Simulation summary

* germanium-silicon bond oxidation by an aqueous etchant of H2O2 plus HCl in the GeH(OH)2-SiH3 cluster used to model SiGe, 3 extra explicit H2O, preassociated etchant at 1 mol/L, multistep oxidation: ωB97M-V/C-PCM//B3LYP-D4 (remark: this method missed its lab check; ωB97M-V's barriers for Ge and SiGe are far above those from measured etch rates) Gibbs energy barrier at 25 °C (largest rise from the reactants or any minimum reached first) 56.0 kJ/mol, log10 of the Eyring rate per bond in s⁻¹ (25 °C, 1 mol/L of preassociated etchant) 3.0
* hexagonal GaN, P_N–F_N pair, charge +1, spin 1/2, about C1 symmetry, nucleus: N with 4 Ga at 1.92 to 1.96 Å, 3.43 Å from the atom with the most spin, mean of 2 alike: HSE06 (remark: this charge is never the stable one; the sign means little, as η is near 1) quadrupole coupling eQVzz/h of ¹⁴N 0.32 MHz, field-gradient asymmetry η 0.97
* amorphous In-Ga-Zn oxide (In:Ga:Zn = 3:1:1), O atom (neighbours Zn at 1.91 Å (which has 4 O), In at 2.08 Å (5 O), In at 2.15 Å (5 O); 2.53 Å from the defect) at interstitial H (charge -1; as H on metal; nearest metals In at 1.9 Å, In at 2.2 Å, Ga at 2.8 Å, Zn at 2.9 Å and In at 2.9 Å): HSE06 on r2SCAN geometries (remark: such values missed their lab check; a learned potential made the glass; usually not the lowest form at this charge) quadrupole coupling C_Q of ¹⁷O 4.85 MHz, field-gradient asymmetry η 0.43
* the reaction Ta(CH3)2(NH)Cl2* + H* → Ta(CH3)(NH)Cl2* + CH4* on N-terminated ε-TaN(10-11): harmonic transition-state theory on rev-vdW-DF2 (remark: this method missed its lab check on barriers; a lower path, on which other bonds change too, may exist; the barrier may be far too high, as the path may not begin at the reactant's lowest pose) log10 of the forward rate constant in s⁻¹ (200 °C, per site at unit coverages) -8.5, log10 of the forward rate constant in s⁻¹ (300 °C, per site at unit coverages) -4.7, log10 of the forward rate constant in s⁻¹ (400 °C, per site at unit coverages) -2.0
* gaseous CCl2, name: dichloromethylene: binary-encounter-Bethe (BEB) theory on G0W0 levels//ωB97X-D3(BJ) (remark: this method missed its lab check) peak total electron-impact ionization cross section 8.53 Å²
* InGaZnO4 quenched into the amorphous state at 3 K ps⁻¹, O atom (neighbours Ga at 1.83 Å (which has 4 O), In at 2.05 Å (5 O), In at 2.23 Å (6 O)), undefected host, quenched structure no. 5, broadening width 1 eV, energies corrected to reproduce the experimental peak in ZnO: LAK with a full core hole on r2SCAN geometries (remark: not checked against measurements; a learned potential made the glass) peak cross-section of the O K-edge absorption (1st of 3 peaks) 1.11 Mb, peak cross-section of the O K-edge absorption (2nd of 3 peaks) 0.76 Mb, peak cross-section of the O K-edge absorption (3rd of 3 peaks) 0.62 Mb
* h-BN (P6_3/mmc), Mg_B–B_N pair, at the measured lattice, charge -1, atom: Mg with 3 N at 1.93 to 2.24 Å and 1 B at 2.31 Å, part of the defect: r2SCAN ΔSCF (remark: such values missed their lab check, which had only other elements; the frozen core may make Mg's shifts 10 to 20% too large; less sure, as charge may have moved towards the hole) core-level Mg 2p binding-energy shift (relative to Mg on B's site at charge -1) 1.50 eV, final-state (screening) part of the Mg 2p shift (relative to Mg on B's site at charge -1) -0.21 eV
* gaseous Sb(SiMe3)2, name: bis(trimethylsilyl)antimony: binary-encounter-Bethe (BEB) theory on Hartree-Fock orbitals with an ωB97M-V threshold (remark: not checked against measurements) electron-impact ionization rate coefficient (Maxwellian electrons, kT = 2 eV) 1.5e-15 m³/s
* HfO2/SiO2 gate stack on Si(001), Si atom (bonded to 4 Si at 2.36 to 2.39 Å; 5.6 Å from the defect's centre; 1.8 Å into the Si from the Si/SiO2 interface at the channel's upper face) at interstitial H (charge -1; 1.4 Å into the amorphous SiO2 from the Si/SiO2 interface at the channel's upper face) in a stack: PBEsol ΔSCF on HSE06 geometries (remark: atoms' shifts narrowly missed their lab check; one small model of the interface; the frozen core made Si's shifts 12% too large in test molecules) core-level Si 2p binding-energy shift (relative to the same atom without the defect) -0.22 eV, initial-state part of the Si 2p shift (relative to the same atom without the defect) -0.23 eV, final-state (screening) part of the Si 2p shift (relative to the same atom without the defect) 0.01 eV
* hydroxylated monoclinic HfO2(001), with 7.6 bridging OH per nm², surface O atom (bonded to H and 2 Hf, and to Ta of the adsorbate; donating an H bond to O; 0.5 Å below the adsorbate-free surface's top heavy atom) beside the adsorbed product of the step O-H* + Ta(NMe2)5 → O-Ta(NMe2)4* + HNMe2, coverage 0.95 per nm²: HSE06 ΔSCF on r2SCAN+rVV10 geometries (remark: its lab check passed, but had no case like this; the product may have lower forms) core-level O 1s binding energy (from the vacuum level of the adsorbate-free surface, calibrated to one measured line) 536.78 eV, core-level O 1s binding-energy shift (relative to the substrate's own line) 1.47 eV
* amorphous In-Ga-Zn oxide (In:Ga:Zn = 2:1:3), O atom (bonded to 1 In and 2 Ga; 2.64 Å from the defect) at an O vacancy with one H 3.7 Å away (charge +1; as H on metal; the missing O was bonded to 3 In and 2 Zn; the metals nearest to the vacant site are Zn at 2.2 Å, In at 2.2 Å, In at 2.3 Å, In at 2.5 Å and Zn at 2.5 Å): HSE06 on r2SCAN geometries (remark: such values missed their lab check; a learned potential made the glass) quadrupole coupling C_Q of ¹⁷O 5.22 MHz
* F⁻ attack on an Al(OH)F(H2O)-NHAl(OH)2(H2O) cluster representing AlN with Al–N bond rupture in aqueous medium, 3 extra explicit H2O, [etchant] = 1 M, incoming ligand coordinates to the metal first: ωB97M-V/C-PCM//B3LYP-D4 (remark: this method missed its lab check; the change with temperature is unreliable; the metal has fewer neighbors than in many solids, so may react far more easily than its film; the metal may hold too few waters; ωB97M-V's barriers on metals are below measured ones; forms with a further bridge, which can be much lower, were left out) log10 of the Eyring rate per bond in s⁻¹ (80 °C, 1 mol/L of etchant) 7.5